Task: estimate the r²SCAN result for the Be_{C}–H_{i} center in diamond (C) (total magnetization (μB): 1 for q = 0, 0 for q = -1) (remark: such values missed their lab check).
Answer: emission width at 0 K (electron capture at charge 0) 0.44 eV